DFT results

At the r²SCAN level, the recoil ejection of H from the surface of β-Si3N4(0001) with 6.0 Cl and 6.0 NH per nm² (hydrogen at a depth of 1.01 Å from the slab's highest atom, attached through 1 H–N bond, recoiling perpendicularly outward, 0 K, 1.50 nm² cell) shows a H–N bond length to the surface before the recoil of 1.01 Å, a q_Bader of the kicked H (before the kick) of 0.48 e and an avg. Bader charge (bonded N neighbors, pre-kick) of -2.01 e.
According to r²SCAN, the recoil ejection of H from the surface of rearranged form of α-cristobalite SiO2(101) with NH2 (momentum imparted along the outward normal to the topmost atom, H, held to the surface by 1 H-N bond, 1.63 nm² surface cell at 0 K) has a H–N bond length to the surface before the recoil of 1.01 Å, a q_Bader of the kicked H (before the kick) of 0.42 e and an avg. Bader charge (bonded N neighbors, pre-kick) of -1.68 e.